Sr3Sc2O5Se (P4/mmm) by N12 → atomic volume 16.2 Å^3/atom